{"compound": "rhombohedral ScTaNi₂Sn₂", "space_group": "R3m, rhombohedral", "method": "DFT-r2SCAN", "calculated band-gap energy [eV]": 0.5}
{"compound": "monoclinic BaTbMn₂O₆", "space_group": "P2₁/c, monoclinic", "method": "DFT-HSE06", "remark": "4f levels left out", "calculated band-gap energy [eV]": 0.0}
{"compound": "tetragonal SrHCl (strontium hydride chloride)", "space_group": "P4/nmm, tetragonal", "method": "DFT-HSE06", "calculated band-gap energy [eV]": 5.1}
{"compound": "monoclinic Ag₂HgSnTe₂S₂", "space_group": "C2, monoclinic", "method": "GW (G0W0@HSE06)", "calculated band-gap energy [eV]": 0.8}
{"compound": "orthorhombic Mn₃NiRh₂As₃", "space_group": "Amm2, orthorhombic", "method": "DFT-r2SCAN", "calculated band-gap energy [eV]": 0.0}
{"compound": "orthorhombic Ca₂AuGa", "space_group": "Amm2, orthorhombic", "method": "DFT-r2SCAN", "calculated band-gap energy [eV]": 0.0}
{"compound": "RbLi2YCl6", "space_group": "R-3", "method": "DFT-HSE06", "calculated band-gap energy [eV]": 6.7}
{"compound": "orthorhombic Cs₂LiNd(BO₃)₂", "space_group": "Pbcm, orthorhombic", "method": "DFT-HSE06", "remark": "4f levels left out", "calculated band-gap energy [eV]": 6.3}
{"compound": "cubic Na₆CdBr₂Cl₆", "space_group": "Fm3̄m, cubic", "method": "DFT-HSE06", "calculated band-gap energy [eV]": 5.6}
{"compound": "monoclinic CaZnTi₂O₆", "space_group": "C2/c, monoclinic", "method": "DFT-HSE06", "calculated band-gap energy [eV]": 5.2}
{"compound": "C22H20N2O3", "space_group": "P1", "method": "DFT-HSE06", "calculated band-gap energy [eV]": 3.2}
{"compound": "Cs2Au2SnS4", "space_group": "Fddd", "method": "DFT-HSE06", "calculated band-gap energy [eV]": 3.0}